With LDA + Landauer transport, we obtain for Mn at the Σ5 [001] symmetric tilt grain boundary with (210) boundary plane in fcc Ir (substitutional at Ir site, 3.03 solute atoms/nm²) (remark: the same calculation in r2SCAN missed its lab check on pure metals' clean boundaries; what a magnetic solute adds depends strongly on the functional; may not be converged) an increase in resistance-area product over the clean boundary of 0.096 fΩ m², an area-specific resistance of 0.539 fΩ m², an average reflection probability R of 52.7 % and a Landauer conductance per unit area of 0.9784 ×10¹⁵ S/m².
With PBEsol + Landauer transport, we obtain for interstitial N at the Σ3 (111)[1-10] symmetric tilt grain boundary in CsCl-type RuAl (3.24 solute atoms per nm²) (remark: the same calculation in r2SCAN missed its lab check on pure metals' clean boundaries; the solute hardly binds there; the solute's site lies off the boundary plane; the functionals differ widely on the added resistance; may not be converged) an increase in resistance-area product over the clean boundary of -0.21 fΩ m², an area-specific resistance of 1.29 fΩ m², an average reflection probability R of 64.1 % and a Landauer conductance per unit area of 0.4978 ×10¹⁵ S/m².